DFT results

Formula & Space group & System & Functional & Remark & Surface energy [J/m²] & experimental value \\
\hline
Bi2SiTe4(0001) slab & No. 166 & - & r²SCAN+rVV10 & - & 0.16 & - \\
Hf3TiNi4Ge4 & I-42m & (112) surface, no spin & r2SCAN & - & 2.13 & - \\
SrNi2Ge(11-24) slab & No. 194 & spin-unpolarized & r2SCAN & - & 1.17 & - \\
Na2Ca2N(01-13) slab & No. 164 & - & r²SCAN+rVV10 & - & 0.49 & - \\
SiO2(100) slab & No. 122 & - & r2SCAN & - & 1.34 & SiO2 (phase not stated): mean surface energy = 0.287 J/m² (surface free energy in vacuo) \\
orthorhombic SiS2(130) slab & No. 72 & - & r²SCAN+rVV10 & - & 0.13 & - \\
cubic K2Sn2O3(110) slab & - & - & r2SCAN & may be polar & 0.56 & - \\
HfTaCo & P4/mbm & (332) surface, no spin & r2SCAN & - & 2.40 & - \\
LuHfAu4 & P4/mmm & (111) surface & r2SCAN & - & 1.42 & - \\
Ba2Pb(0001) slab & No. 194 & - & r2SCAN & perhaps lowered by a distortion & 0.44 & - \\
Ag2Be17S18 & P-4m2 & (101) surface & r2SCAN & - & 0.71 & - \\
BiRhSe(211) slab & No. 198 & - & r²SCAN+rVV10 & may be polar & 1.29 & - \\